Calculated properties

| Crystal | Symmetry | Theory | Effective valence band density of states (300 K) [cm⁻³] | Energy separation to the next valence band of the same spin [eV] | Energy distance to the opposite-spin VBM [eV] |
|---|---|---|---|---|---|
| perovskite CoGdO3 | - | r2SCAN+U | 9.8e+19 | 0.02 | 0.09 |
| TaCrAlO6 | P42nm, #102 | r2SCAN+U | 5.7e+19 | 0.00 | 0.19 |